First-principles data

We ran ωB97M-V//ωB97X-D3(BJ) on dissociative ionization of gaseous NbFCl4 into NbFCl3 + Cl⁺ + 2 e⁻ by electron impact (remark: not checked against measurements) and found that its 0 K thermochemical limit for the reaction is 15.91 eV.